Simulation summary

According to r2SCAN+rVV10, a surface Ru atom (bonded to O and 9 Ru, and to O of the adsorbate; 1.1 Å below the adsorbate-free surface's top heavy atom; one of 2 alike) beside intact adsorbed O2 on Ru(0001) slab with an ordered (2×2) overlayer of O adatoms in threefold hcp positions (¼ monolayer) (0.99 nm⁻² coverage) (remark: at best metastable, as a reacted form is lower) has a bonded Ru–O distance of 2.03 Å, a minimum Ru–Ru bond length of 2.55 Å, a longest Ru–Ru bond length of 2.87 Å and a bond length between surface Ru and adsorbate O of 2.09 Å.